Computed values

Task: estimate the PBEsol ΔSCF on r2SCAN geometries result for boron-site silicon adjacent to nitrogen-site carbon in h-boron nitride (at the measured lattice, charge 0, atom: B with 2 N at 1.44 to 1.47 Å and 1 C at 1.47 Å, 1.5 Å from the defect) (remark: such values missed their lab check, which had only other elements).
Answer: core-level B 1s binding-energy shift (relative to the perfect crystal) -1.12 eV